r2SCAN gives tricalcium tungstate in P2_1/c a heat of formation of -3.06 eV/atom. Experimentally, it has a formation enthalpy of -2933 kJ/mol (298 K).
r2SCAN predicts that V3MoP4 in P-6m2 has an electrical resistivity of a square nanowire 8 nm wide at 300 K (r2SCAN) of 40.4 uOhm cm.
an independent-particle absorption spectrum (r²SCAN, shifted to HSE06's gap) predicts that KCuTiTe3 in C2221 (remark: by direct transitions alone, 0.24 eV above the indirect gap) has an E(α = 1 μm⁻¹) of 1.60 eV.
anisotropic Eliashberg theory in PBEsol predicts that BaCa2Au4 in Immm has an anisotropic Eliashberg Tc of 0.0 K.
r2SCAN predicts that Ca3GeSe2S2 in Cm has a smallest principal effective mass of holes of 0.13 m_e, an effective hole mass mh* along the direction of largest mass of 0.50 m_e, a hole density-of-states effective mass of 0.27 m_e, a VB1–VB2 splitting at the VBM of 2.29 eV, a minimum VB1–VB2 splitting over states near the VBM of 2.20 eV and a magnitude of the exchange splitting of the valence band edge of 0.00 eV.
LDA predicts that LiRuGa2 in Fm-3m has a repulsive spin-fluctuation interaction strength μs of 0.08.
r²SCAN+rVV10 gives Na2CdSnO4 in Pmn2_1 a computed bandgap of 2.04 eV.
r2SCAN predicts that Ca2GaSiC6 in R3m has a mean atomic volume of 14.0 Å³/atom.